* Ag2Ba4O7 (P21/c), temperature: 300, mass of: Ag, mass: 63.5: Boltzmann equation in r2SCAN+U, with Ag's mass set to 63.5 mean lattice thermal conductivity at 300 K by the Boltzmann equation in r2SCAN+U, with one element's mass changed 1.62 W/(m K), lattice thermal conductivity in its best direction at 300 K by the Boltzmann equation in r2SCAN+U, with one element's mass changed 1.90 W/(m K), lattice thermal conductivity in its worst direction at 300 K by the Boltzmann equation in r2SCAN+U, with one element's mass changed 1.45 W/(m K), ratio of the best direction's lattice thermal conductivity to the worst's at 300 K by the Boltzmann equation in r2SCAN+U, with one element's mass changed 1.32, mean lattice thermal conductivity with one isotope of each element at 300 K by the Boltzmann equation in r2SCAN+U, with one element's mass changed 1.63 W/(m K), mean width of the phonons, as a share of their frequency, at 300 K by the Boltzmann equation in r2SCAN+U, with one element's mass changed 6.64 %
* AlMoO3 (P21/m), temperature: 300, mass of: Mo, mass: 27.0: Boltzmann equation in r2SCAN+U, with Mo's mass set to 27 (remark: without scattering by spins) mean lattice thermal conductivity at 300 K by the Boltzmann equation in r2SCAN+U, with one element's mass changed 37.45 W/(m K), lattice thermal conductivity in its best direction at 300 K by the Boltzmann equation in r2SCAN+U, with one element's mass changed 56.77 W/(m K), lattice thermal conductivity in its worst direction at 300 K by the Boltzmann equation in r2SCAN+U, with one element's mass changed 20.33 W/(m K), ratio of the best direction's lattice thermal conductivity to the worst's at 300 K by the Boltzmann equation in r2SCAN+U, with one element's mass changed 2.79, mean lattice thermal conductivity with one isotope of each element at 300 K by the Boltzmann equation in r2SCAN+U, with one element's mass changed 37.87 W/(m K), lattice thermal conductivity along a at 300 K by the Boltzmann equation in r2SCAN+U, with one element's mass changed 34.91 W/(m K)